First-principles data

bare (100) face of TiN vs. amorphous Al2O3 with 7.2 OH per nm², initial uptake of bis(ethylbenzene)molybdenum after the inhibitor pyridine (100 Pa; a layer with a one-molecule gap in each cell wherever it stays), P_prec = 10 Pa
functional: transition-state theory on rev-vdW-DF2//r2SCAN+rVV10 (no better than guessing on published processes)
remark: this method missed its lab check on sticking probabilities; first steps on ideal surfaces, not a film's selectivity; one patch of a glass that a learned potential made; the limits are for a further step that takes 1 s or no time; the slab has a lower form; this approach missed its lab check on selectivity; uptake on Al2O3 may be too low; uptake on TiN(100) is rough
lower bound on log₁₀(r_TiN(100)/r_Al2O3) at 250 °C: -9.4
lower bound on log₁₀(r_TiN(100)/r_Al2O3) at 350 °C: -7.8
upper-bound log10 uptake-rate ratio TiN(100)/Al2O3 at 250 °C: -6.0
upper-bound log10 uptake-rate ratio TiN(100)/Al2O3 at 350 °C: -2.7